{"compound": "hydrogen-passivated Ge(100)-2×1 surface with one hydrogen atom on each dimer atom", "system": "etch step (*Ge)Ge(OH)3 + H2O(g) + NH3(g) → *GeH + Ge(OH)4(g) + NH3(g) (H2O breaking the last Ge-Ge back bond, with NH3 as the proton's relay; once the site has reacted with 2 H2O), in-plane cell area of 1.28 nm²", "method": "transition-state theory on HSE06-D3(BJ)//r²SCAN+rVV10", "remark": "r2SCAN+rVV10 missed its lab check on barriers; the products lie above the transition state", "log10 of the forward rate constant (s⁻¹) at 25 °C, starting from the adsorbed reactant": -1.5, "log10 of the forward rate constant (s⁻¹) at 250 °C, starting from the adsorbed reactant": 5.2, "log10 of the forward rate constant (s⁻¹) at 600 °C, starting from the adsorbed reactant": 8.8}
{"compound": "α-cristobalite SiO2(101) with 4.9 single silanols per nm²", "system": "reaction O-Hf(C5H5)(NMe2)2* + MeOH → O-Hf(C5H5)(NMe2)(OMe)* + HNMe2 (co-reactant's ligand exchange; following O-H* + HfCp(NMe2)3 → O-Hf(C5H5)(NMe2)2* + HNMe2; the grafted Hf is bonded to one O of the surface), 1.63 nm² cell", "method": "transition-state theory on r²SCAN+rVV10", "remark": "this method missed its lab check on barriers; a higher saddle may lie on the way; a lower path may exist", "base-10 logarithm of the rate constant (s⁻¹) at 400 °C, with the adsorbed state as the initial state": 9.4}
{"compound": "β-Si3N4(0001) with 6.0 OH and 6.0 NH per nm²", "system": "etch step (*N)2(*NH)Si(OH) + HF(g) + HF(g) → (*N)(*NH)SiF(OH) + *NH + HF(g) (HF breaking the Si-N back bond (to *N), with a second HF as the proton's relay), 1.50 nm² cell", "method": "transition-state theory on HSE06-D3(BJ)//r²SCAN+rVV10 with a ωB97M-V cluster correction", "remark": "r2SCAN+rVV10 missed its lab check on barriers; a higher saddle may lie on the way; the saddle may be that of another motion; the surface is metastable, as it has a lower form", "log10 of the forward rate constant (s⁻¹) at 25 °C, starting from the adsorbed reactant": -10.3, "log10 of the forward rate constant (s⁻¹) at 250 °C, starting from the adsorbed reactant": -0.6, "log10 of the forward rate constant (s⁻¹) at 600 °C, starting from the adsorbed reactant": 4.6}
{"compound": "clean InN(0001)-2×2 with In adatoms", "system": "reaction Si2H6(g) → SiH3* + SiH3* (dissociative adsorption; SiH3 goes to the In adatom and SiH3 to the In rest atom) at an adatom and the nearest rest atom (bare In and bare In), 1.30 nm² cell", "method": "transition-state theory on rev-vdW-DF2//r²SCAN+rVV10", "remark": "r2SCAN+rVV10 missed its lab check on barriers; a lower path may exist; its electronic state is in doubt; the surface has already gained unpaired spins", "base-10 logarithm of the rate constant (s⁻¹) at 400 °C, with the adsorbed state as the initial state": 5.7, "base-10 logarithm of the rate constant (s⁻¹) at 550 °C, with the adsorbed state as the initial state": 6.9, "base-10 logarithm of the rate constant (s⁻¹) at 700 °C, with the adsorbed state as the initial state": 7.8}
{"compound": "dimer-reconstructed Si(100)-(2×1) surface with each dimer atom capped by one H", "system": "etch step (*Si)SiBr3 + Br(g) → *Si• + SiBr4(g) (Br• breaking the last Si-Si back bond; once the site has reacted with 2 HBr), cell area 1.18 nm²", "method": "transition-state theory on RPBE//r²SCAN+rVV10", "remark": "r2SCAN+rVV10 missed its lab check on barriers; a barrierless path may exist; semilocal DFT tends to lower or remove radicals' barriers; the path was followed in a higher electronic state", "base-10 logarithm of the forward rate constant in s⁻¹ at 25 °C, with the adsorbed state as the initial state": 0.0, "base-10 logarithm of the forward rate constant in s⁻¹ at 250 °C, with the adsorbed state as the initial state": 5.2, "base-10 logarithm of the forward rate constant in s⁻¹ at 600 °C, with the adsorbed state as the initial state": 8.0}
{"compound": "uncovered (110) surface of TiO2 in the rutile structure", "system": "ligand transfer O* + MoF6 → O-MoF5* + F*, which hands F to a top Ti atom (originally bonded to 5 O), cell area 1.15 nm²", "method": "transition-state theory on rev-vdW-DF2//r²SCAN+rVV10", "remark": "not checked against measurements; a barrierless path may exist; its electronic state is in doubt; sensitive to the slab's thickness", "base-10 logarithm of the forward rate constant in s⁻¹ at 150 °C, with the adsorbed state as the initial state": 6.2, "base-10 logarithm of the forward rate constant in s⁻¹ at 250 °C, with the adsorbed state as the initial state": 7.3, "base-10 logarithm of the forward rate constant in s⁻¹ at 350 °C, with the adsorbed state as the initial state": 8.0}
{"compound": "hydroxylated monoclinic HfO2(-111) surface with terminal and bridging OH densities of 2.3 and 2.3 nm⁻², respectively", "system": "reaction O-H* + HfCl4 → O-HfCl3* + HCl (first ligand exchange), surface supercell of 1.31 nm²", "method": "transition-state theory on ωB97M-V//r²SCAN+rVV10", "remark": "r2SCAN+rVV10 missed its lab check on barriers; other bonds change too", "base-10 logarithm of the rate constant (s⁻¹) at 100 °C, with the adsorbed state as the initial state": -2.5, "base-10 logarithm of the rate constant (s⁻¹) at 200 °C, with the adsorbed state as the initial state": 0.7, "base-10 logarithm of the rate constant (s⁻¹) at 300 °C, with the adsorbed state as the initial state": 2.8, "base-10 logarithm of the rate constant (s⁻¹) at 400 °C, with the adsorbed state as the initial state": 4.3}
{"compound": "otherwise clean Si(001)-2×1 with a top layer of Ge", "system": "reaction BCl* → B* + Cl* (decomposition of an adsorbed fragment; the group's Cl moves to a surface Ge atom that is two bonds from its site) bridging the two atoms of one dimer (Ge and Ge), simulation cell of area 2.36 nm²", "method": "transition-state theory on HSE06-D3(BJ)//r²SCAN+rVV10", "remark": "r2SCAN+rVV10 missed its lab check on barriers; a state with two lone dangling bonds may have a lower, spin-polarized form; the reference surface isn't in its lowest form", "base-10 logarithm of the rate constant in s⁻¹ for crossing the activation barrier at 400 °C": 0.8, "base-10 logarithm of the rate constant in s⁻¹ for crossing the activation barrier at 600 °C": 3.4, "base-10 logarithm of the rate constant in s⁻¹ for crossing the activation barrier at 800 °C": 5.0, "base-10 logarithm of the rate constant in s⁻¹ for crossing the activation barrier at 1000 °C": 6.1}
{"compound": "bare amorphous Al2O3 surface", "system": "ligand transfer O* + COF2 → O-COF* + F*, which hands F to a top Al atom (originally bonded to 3 O), cell area 1.11 nm²", "method": "transition-state theory on RPBE//r²SCAN+rVV10", "remark": "not checked against measurements; a higher saddle may lie on the way; one patch of a glass that a learned potential made; the saddle covers only a later part of the step", "base-10 logarithm of the forward rate constant in s⁻¹ at 150 °C, with the adsorbed state as the initial state": 9.7, "base-10 logarithm of the forward rate constant in s⁻¹ at 250 °C, with the adsorbed state as the initial state": 10.2, "base-10 logarithm of the forward rate constant in s⁻¹ at 350 °C, with the adsorbed state as the initial state": 10.5}
{"compound": "bare Al(111)", "system": "reaction MoOCl4 → MoOCl3* + Cl* (dissociative adsorption), 1.10 nm² cell", "method": "transition-state theory on r²SCAN+rVV10", "remark": "this method missed its lab check on barriers; a lower path may exist; a structure isn't fully relaxed; the saddle may be that of another motion", "base-10 logarithm of the rate constant (s⁻¹) at 100 °C, with the adsorbed state as the initial state": 11.8, "base-10 logarithm of the rate constant (s⁻¹) at 200 °C, with the adsorbed state as the initial state": 11.9, "base-10 logarithm of the rate constant (s⁻¹) at 300 °C, with the adsorbed state as the initial state": 12.0, "base-10 logarithm of the rate constant (s⁻¹) at 400 °C, with the adsorbed state as the initial state": 12.1}